Computed values

Compound  Symmetry  Functional  Result
K2TiF8  C2/m  r2SCAN shifted to the HSE06 gap  zero-frequency electronic refractive index 1.45; ε∞ 2.11; RI at 589 nm 1.46; long-wavelength birefringence 0.104; optical birefringence at 589 nm 0.113; Abbe number 54
tetragonal MgTe  P4/nmm, no. 129  r2SCAN+rVV10 shifted to the HSE06 gap  zero-frequency electronic refractive index 2.42; ε∞ 5.84; RI at 589 nm 2.58; long-wavelength birefringence 0.051; optical birefringence at 589 nm 0.051; optical absorption edge at 1 μm⁻¹ (direct transitions only) 3.22 eV
trigonal BrNNd₂O  P3m1, no. 156  r2SCAN shifted to the HSE06 gap  zero-frequency electronic refractive index 2.19; ε∞ 4.81; RI at 589 nm 2.27; long-wavelength birefringence 0.002; optical birefringence at 589 nm 0.004; Abbe number 21
trigonal AlFrO₈S₂  P3̄, no. 147  r2SCAN shifted to the HSE06 gap  zero-frequency electronic refractive index 1.58; ε∞ 2.50; RI at 589 nm 1.59; long-wavelength birefringence 0.005; optical birefringence at 589 nm 0.005; Abbe number 86
monoclinic AgCaO₆Se₂  C2/c, no. 15  r2SCAN shifted to the HSE06 gap  zero-frequency electronic refractive index 2.02; ε∞ 4.09; RI at 589 nm 2.13; long-wavelength birefringence 0.200; optical birefringence at 589 nm 0.583; optical absorption edge at 1 μm⁻¹ (direct transitions only) 2.03 eV
orthorhombic CaGa₄S₇  Pmn2₁, no. 31  r2SCAN shifted to the HSE06 gap  zero-frequency electronic refractive index 2.23; ε∞ 4.97; RI at 589 nm 2.32; long-wavelength birefringence 0.059; optical birefringence at 589 nm 0.068; Abbe number 18
CsTlPdBr4  Pmmm  r2SCAN+rVV10 shifted to the HSE06 gap  zero-frequency electronic refractive index 1.94; ε∞ 3.75; RI at 589 nm 2.02; long-wavelength birefringence 0.225; optical birefringence at 589 nm 0.291; optical absorption edge at 1 μm⁻¹ (direct transitions only) 3.36 eV
hexagonal Cl₉Cs₃V₂  P6₃/mmc, no. 194  r2SCAN+U+rVV10 shifted to the HSE06 gap  zero-frequency electronic refractive index 1.78; ε∞ 3.16; RI at 589 nm 1.82; long-wavelength birefringence 0.003; optical birefringence at 589 nm 0.003; Abbe number 23
half-Heusler HfPtGe  F-43m  r2SCAN shifted to the HSE06 gap  zero-frequency electronic refractive index 3.77; ε∞ 14.2; RI at 589 nm 4.61; optical absorption edge at 1 μm⁻¹ (direct transitions only) 2.00 eV; theoretical onset energy in excess of the band gap Eg 0.50 eV; optical absorption edge at 10 μm⁻¹ (direct transitions only) 2.42 eV
monoclinic NSeSn  P2₁/c, no. 14  r2SCAN+rVV10 shifted to the HSE06 gap  zero-frequency electronic refractive index 3.30; ε∞ 10.9; RI at 589 nm 4.85; long-wavelength birefringence 1.296; optical birefringence at 589 nm 2.936; optical absorption edge at 1 μm⁻¹ (direct transitions only) 1.49 eV
cubic F₄Si  I4̄3m, no. 217  r2SCAN+rVV10 shifted to the HSE06 gap  zero-frequency electronic refractive index 1.31; ε∞ 1.72; RI at 589 nm 1.32; Abbe number 140; optical absorption edge at 1 μm⁻¹ (direct transitions only) 11.13 eV; theoretical onset energy in excess of the band gap Eg 0.82 eV
orthorhombic Cr₃La₂O₁₂  Fddd, no. 70  r2SCAN shifted to the HSE06 gap  zero-frequency electronic refractive index 2.05; ε∞ 4.21; RI at 589 nm 2.13; long-wavelength birefringence 0.107; optical birefringence at 589 nm 0.117; Abbe number 17
tetragonal CrMoO₆V  P4₂nm, no. 102  r2SCAN+U shifted to the HSE06 gap  zero-frequency electronic refractive index 2.93; ε∞ 8.58; RI at 589 nm 3.76; long-wavelength birefringence 0.016; optical birefringence at 589 nm 0.883; optical absorption edge at 1 μm⁻¹ (direct transitions only) 1.19 eV
monoclinic MgMnO₆V₂  Cm, no. 8  r2SCAN+U shifted to the HSE06 gap  zero-frequency electronic refractive index 1.88; ε∞ 3.53; RI at 589 nm 1.94; long-wavelength birefringence 0.242; optical birefringence at 589 nm 0.272; Abbe number 21
Ti2Pt2GeSi  Pm  r2SCAN shifted to the HSE06 gap  zero-frequency electronic refractive index 3.88; ε∞ 15.0; RI at 589 nm 4.72; long-wavelength birefringence 0.003; optical birefringence at 589 nm 0.006; optical absorption edge at 1 μm⁻¹ (direct transitions only) 2.50 eV
monoclinic ClSe₂TlU  P2₁/m, no. 11  r2SCAN+rVV10 shifted to the HSE06 gap  zero-frequency electronic refractive index 2.36; ε∞ 5.58; RI at 589 nm 2.53; long-wavelength birefringence 0.304; optical birefringence at 589 nm 0.470; optical absorption edge at 1 μm⁻¹ (direct transitions only) 2.47 eV
Bi2O2(SO4)  C2/c  r2SCAN shifted to the HSE06 gap  zero-frequency electronic refractive index 2.16; ε∞ 4.65; RI at 589 nm 2.22; long-wavelength birefringence 0.085; optical birefringence at 589 nm 0.095; Abbe number 26
tetragonal InO₄Ta  I4₁md, no. 109  r2SCAN shifted to the HSE06 gap  zero-frequency electronic refractive index 2.08; ε∞ 4.32; RI at 589 nm 2.13; long-wavelength birefringence 0.102; optical birefringence at 589 nm 0.107; Abbe number 31
SrCu2O2  I41/amd  r2SCAN shifted to the HSE06 gap  zero-frequency electronic refractive index 2.23; ε∞ 4.96; RI at 589 nm 2.35; long-wavelength birefringence 0.051; optical birefringence at 589 nm 0.078; Abbe number 12
orthorhombic F₂Fe₂HO₃P  Pnma, no. 62  r2SCAN+U shifted to the HSE06 gap  zero-frequency electronic refractive index 1.67; ε∞ 2.77; RI at 589 nm 1.68; long-wavelength birefringence 0.032; optical birefringence at 589 nm 0.034; Abbe number 52
anticotunnite Li₂S  -  r2SCAN shifted to the HSE06 gap  zero-frequency electronic refractive index 2.04; ε∞ 4.17; RI at 589 nm 2.10; long-wavelength birefringence 0.011; optical birefringence at 589 nm 0.014; Abbe number 24
monoclinic K₂O₇Pu₂  C2/c, no. 15  r2SCAN shifted to the HSE06 gap  zero-frequency electronic refractive index 2.21; ε∞ 4.87; RI at 589 nm 2.92; long-wavelength birefringence 0.198; optical birefringence at 589 nm 0.631; optical absorption edge at 1 μm⁻¹ (direct transitions only) 2.10 eV
Nd3CoGaS7  P63  r2SCAN shifted to the HSE06 gap  zero-frequency electronic refractive index 2.51; ε∞ 6.29; RI at 589 nm 2.74; long-wavelength birefringence 0.077; optical birefringence at 589 nm 0.329; optical absorption edge at 1 μm⁻¹ (direct transitions only) 2.22 eV
rhombohedral MnNa₃Rh₃S₈  R3̄m, no. 166  r2SCAN shifted to the HSE06 gap  zero-frequency electronic refractive index 3.09; ε∞ 9.54; RI at 589 nm 3.73; long-wavelength birefringence 0.656; optical birefringence at 589 nm 1.367; optical absorption edge at 1 μm⁻¹ (direct transitions only) 1.43 eV
rhombohedral F₆K₄Mn  R3̄c, no. 167  r2SCAN+U shifted to the HSE06 gap  zero-frequency electronic refractive index 1.42; ε∞ 2.03; RI at 589 nm 1.43; long-wavelength birefringence 0.006; optical birefringence at 589 nm 0.006; Abbe number 88
FrY2F7  Cmmm  r2SCAN shifted to the HSE06 gap  zero-frequency electronic refractive index 1.50; ε∞ 2.25; RI at 589 nm 1.51; long-wavelength birefringence 0.011; optical birefringence at 589 nm 0.012; Abbe number 91
orthorhombic C₁₈H₁₀N₂SSe  Pmn2₁, no. 31  r2SCAN+rVV10 shifted to the HSE06 gap  zero-frequency electronic refractive index 2.05; ε∞ 4.20; RI at 589 nm 2.17; long-wavelength birefringence 0.426; optical birefringence at 589 nm 0.518; Abbe number 9.4
rhombohedral HKNO₂P  R3̄, no. 148  r2SCAN shifted to the HSE06 gap  zero-frequency electronic refractive index 1.59; ε∞ 2.54; RI at 589 nm 1.61; long-wavelength birefringence 0.029; optical birefringence at 589 nm 0.030; Abbe number 73
triclinic Cl₁₂H₆Re  P1̄, no. 2  r2SCAN+rVV10 shifted to the HSE06 gap  zero-frequency electronic refractive index 2.25; ε∞ 5.07; RI at 589 nm 2.29; long-wavelength birefringence 0.513; optical birefringence at 589 nm 0.388; optical absorption edge at 1 μm⁻¹ (direct transitions only) 1.09 eV
monoclinic AuBr₅K₆  C2/m, no. 12  r2SCAN+rVV10 shifted to the HSE06 gap  zero-frequency electronic refractive index 1.72; ε∞ 2.95; RI at 589 nm 1.76; long-wavelength birefringence 0.000; optical birefringence at 589 nm 0.000; Abbe number 21
rhombohedral I₆Li₂PuRb  R3, no. 146  r2SCAN+rVV10 shifted to the HSE06 gap  zero-frequency electronic refractive index 1.89; ε∞ 3.57; RI at 589 nm 1.94; long-wavelength birefringence 0.009; optical birefringence at 589 nm 0.009; Abbe number 23
triclinic Ca₂CrN₃  P1̄, no. 2  r2SCAN shifted to the HSE06 gap  zero-frequency electronic refractive index 2.56; ε∞ 6.55; RI at 589 nm 2.88; long-wavelength birefringence 0.435; optical birefringence at 589 nm 0.642; optical absorption edge at 1 μm⁻¹ (direct transitions only) 2.19 eV